First-principles data

Crystal	Case	Functional	Remark	Work function shift relative to the uncoated surface, from the vacuum potential step in the absence of band bending [eV]
clean (10-10) facet of AlN	ordered monolayer of the alcohol C18H38O (R-OH → RO* + H*, R = octadecyl, H* on a surface anion), coverage 3.24 molecules nm⁻², 1 per surface cell	rev-vdW-DF2	this kind of calculation missed its lab check; such changes were mostly too negative	-0.07